DFT results

* CrMn<sub>2</sub>Pd<sub>9</sub> [P4/mmm, tetragonal]: r2SCAN Bader partial charge averaged over Cr sites 1.03 e, Bader partial charge averaged over Mn sites 0.99 e, Bader partial charge averaged over Pd sites -0.33 e
* CdUF<sub>6</sub> [Fm-3m, cubic]: r2SCAN+U m(U) 1.67 μ_B